Computed values

r2SCAN run on KLiZrO3 (Cmcm) finished: effective mass of electrons along the crystallographic c axis = 0.49 m0, electron effective mass along [100] = 0.80 m0
r2SCAN run on NaYS2O8 (P2_1/m, no. 11) finished: electron effective mass along b = 1.1 m0, electron effective mass along [100] = 4.8 m0
r2SCAN run on WCu2O5 (C2/m, no. 12) finished: electron effective mass along b = 8.3 m0, conduction-band effective mass 11° off the bc-plane normal = 9.1 m0, electron effective mass me* at 11° from c = 13 m0
r2SCAN+rVV10 run on Cu2Mg2Ba3Sb4 (P-3m1, no. 164) finished: electron mass m* in the basal (ab) plane = 0.62 m0, effective mass of electrons along the crystallographic c axis = 1.4 m0
r2SCAN run on Rb3LiCe2O6 (C2/m) finished: electron effective mass along [100] = 16 m0, electron effective mass along b = 16 m0
r2SCAN run on K2Si4O9 (P63/m) finished: electron mass m* in the basal (ab) plane = 0.49 m0, effective mass of electrons along the crystallographic c axis = 0.45 m0
r2SCAN+rVV10 run on NdCsTe2 (R-3m, no. 166) finished: electron mass m* in the basal (ab) plane = 0.41 m0, effective mass of electrons along the crystallographic c axis = 0.64 m0
r2SCAN+rVV10 run on C11H14N4O9Zn (P-1, no. 2) finished: electron effective mass in a direction tilted 8 degrees from the a axis = 7.0 m0, electron effective mass along a direction 8° from the reciprocal axis c* = 24 m0
r2SCAN+rVV10 run on LiAlP2S6 (C2/c) finished: electron effective mass along b = 0.39 m0, conduction-band effective mass at 3° from [10−1] = 3.6 m0, conduction-band effective mass at 27° from [101] = 4.0 m0
r2SCAN run on NaH2F3 (Pnma, no. 62) finished: electron effective mass along [100] = 0.61 m0, effective mass of electrons along the crystallographic c axis = 0.62 m0, electron effective mass along b = 0.64 m0
r2SCAN run on CeNa2Rb2O4 (C2/m, no. 12) finished: electron effective mass along b = 15 m0
r2SCAN+rVV10 run on SmTbO2Br2 (P4mm) finished: electron mass m* in the basal (ab) plane = 0.55 m0, effective mass of electrons along the crystallographic c axis = 0.96 m0
r2SCAN+rVV10 run on C15H17FN2O2 (P-1) finished: conduction-band effective mass at 7° from [110] = 2.7 m0, conduction-band effective mass at 9° from [1−1−1] = 4.2 m0, conduction-band effective mass at 14° from [101] = 11 m0
r2SCAN+U+rVV10 run on MnC4H4O4·4H2O (P-1) finished: conduction-band effective mass at 28° from [01−1] = 1.6 m0, conduction-band effective mass at 7° from [011] = 2.4 m0, conduction-band effective mass 4° off the bc-plane normal = 8.9 m0
r2SCAN+rVV10 run on CuScTe2 (C2/m) finished: electron effective mass me* at 11° from c = 0.43 m0, electron effective mass along b = 0.84 m0, conduction-band effective mass 11° off the bc-plane normal = 1.4 m0
r2SCAN+rVV10 run on C10H14AgNO6S (P2_1, no. 4) finished: electron effective mass along b = 8.9 m0, me* along [101] = 11 m0
r2SCAN+rVV10 run on PdZn2Cl6 (C2/c, no. 15) finished: conduction-band effective mass 6° off the bc-plane normal = 3.0 m0, electron effective mass me* at 6° from c = 5.0 m0
r2SCAN+rVV10 run on CuBi2CsS4 (Cmc2_1, no. 36) finished: electron effective mass along [100] = 0.17 m0, electron effective mass along b = 0.36 m0, effective mass of electrons along the crystallographic c axis = 4.3 m0
r2SCAN run on In2CaO4 (Cmcm, no. 63) finished: effective mass of electrons along the crystallographic c axis = 0.26 m0, electron effective mass along [100] = 0.28 m0, electron effective mass along b = 0.29 m0
r2SCAN+rVV10 run on C10H14Cl4CoN4 (C2/c, no. 15) finished: conduction-band effective mass at 20° from [10−1] = 11 m0, electron effective mass along b = 48 m0
r2SCAN run on Er3PrNa4S8 (R-3m, no. 166) finished: electron mass m* in the basal (ab) plane = 0.54 m0, effective mass of electrons along the crystallographic c axis = 0.83 m0
r2SCAN+U run on NiCdBaF6 (P-31c, no. 163) finished: electron mass m* in the basal (ab) plane = 0.56 m0, effective mass of electrons along the crystallographic c axis = 0.63 m0
r2SCAN+U run on VPO4 (Cc) finished: electron effective mass in a direction tilted 12 degrees from the a axis = 5.4 m0, electron effective mass along a direction 12° from the reciprocal axis c* = 18 m0, electron effective mass along b = 30 m0
r2SCAN+rVV10 run on KAgPaSe3 (Cmcm) finished: electron effective mass along [100] = 2.9 m0, electron effective mass along b = 11 m0, effective mass of electrons along the crystallographic c axis = 14 m0